With r²SCAN+U, we obtain for Na3MnO4 (sodium manganese oxide) (Pmn21) a density of 2.68 g/cm³ and an energy above competing phases of 1 meV/atom.
Calculations on InTe2 (indium telluride) (Cmcm) with r²SCAN+rVV10 yield a formation energy of -0.29 eV per atom.
With HSE06 with spin-orbit coupling where it matters, averaged at 300 K, over all directions, we obtain for α-AgGaO2 (R-3m) (carriers: holes) a mean hole mass in HSE06 of 0.95 mₑ.
Calculations on spinel cobalt orthotitanate (Fd-3m) with r²SCAN yield a formation energy of -2.06 eV per atom. Experimentally, Co2TiO4 (Fd-3m) has a formation enthalpy of -1447 kJ/mol (298 K).